formula	space group	system	method	intragranular κ$_{lat}$ along the a axis (grain size 100 nm) [W m-1 K-1]	b-axis lattice thermal conductivity of a single 100 nm grain [W m-1 K-1]	lattice thermal conductivity κ$_L$ of an individual 100 nm crystallite along the c axis [W m-1 K-1]
tugtupite (AlBeNa$_4$Si$_4$O$_{12}$Cl)	-	T/K = 600	DFT-r2SCAN	1.8	1.8	1.6
Sn$_2$Be$_2$AsP$_3$	#5	T/K = 600	DFT-r2SCAN	4.9	5.1	5.2
AlPSe3S	P1	at 600 K	r2SCAN+rVV10	1.5	1.5	1.7
Ca4BiAsO	I4mm	at 300 K	DFT-r2SCAN	2.4	2.4	1.3
CsPO$_2$S	#2	T/K = 300	r2SCAN+rVV10	0.45	0.35	0.42
YAM (YAM)	-	T/K = 600	DFT-r2SCAN	1.6	1.5	1.3
scheelite dysprosium vanadate	-	T/K = 300	DFT-r2SCAN	4.8	4.8	4.0
Rb3TaS4	Pnma	at 300 K	r2SCAN+rVV10	0.31	0.34	0.27
Ac$_3$O$_4$I	#123	T/K = 300	DFT-r2SCAN	4.3	4.3	0.51
In$_2$CuPSe$_2$	#119	T/K = 600	r2SCAN+rVV10	2.3	2.3	1.5
langasite-type STGS	-	T/K = 600	DFT-r2SCAN	1.1	1.1	1.4
Y$_2$Se$_3$ (yttrium(III) selenide)	#70	T/K = 300	r2SCAN+rVV10	2.1	2.1	2.1